r2SCAN run on MnPt2Ni9, (0001) film, about 12 Å thick ({111} on the underlying cubic axes), with Fe for the outermost Ni finished: calculated band gap = 0.0 eV
vdW-DF-C09 run on Hg2OCl (space group P-1), F_{O} center, substituted fraction x = 1/8 finished: calculated widest gap near the Fermi level = 1.737 eV, calculated gap between filled and empty levels = 0.000 eV